First-principles data

## single osmium atom on the (100) face of platinum
r2SCAN+rVV10 results
minimum adatom–Pt distance at the TS of the lowest-barrier hop: 2.37 angstrom
height above the topmost atom of the clean surface at the saddle point of the lowest-barrier hop: 1.80 angstrom
Bader partial charge at the lowest-barrier hop's transition state: 0.42 e
adatom spin moment magnitude (Hirshfeld) at the lowest-barrier hopping saddle point: 2.96 Bohr magnetons